crystal & symmetry & case & theory & remark & surface energy [J/m2] \\
\hline
VTi$_3$CN$_3$ (11$\bar{2}$0) & R3m, no. 160 & slab thickness = 5.9 Å & HSEsol & doubtful: it includes the strain energy of another functional's geometry & 3.22 \\
NbTa$_2$TiC$_4$ (110) & P4/mmm, no. 123 & slab thickness = 4.4 Å & r2SCAN+SOC & doubtful: it includes the strain energy of another functional's geometry & 1.85 \\
Mo$_2$N$_3$ (010) & Cm, no. 8 & slab thickness = 8.5 Å & r2SCAN & - & 2.46 \\
Ca3CrN3 & Cmcm & (001) surface, 12.5 Å film & r2SCAN & - & 0.84 \\
Ir$_2$Ti$_2$Mg (100) & P4/mbm, no. 127 & slab thickness = 11.1 Å & BEEF-vdW & doubtful: it includes the strain energy of another functional's geometry & 2.14 \\
AgAuTiMg (110) & F$\bar{4}$3m, no. 216 & slab thickness = 9.1 Å & HSE06 & doubtful: it includes the strain energy of another functional's geometry & 1.31 \\
InAl3PAs3 & P3m1 & (11-20) surface, 6.1 Å film & r2SCAN & - & 0.74 \\
Sr2TeH2 & I4/mmm & (100) surface, 12.3 Å film & r2SCAN+D3(BJ)-ATM+SOC & doubtful: it includes the strain energy of another functional's geometry & 1.00 \\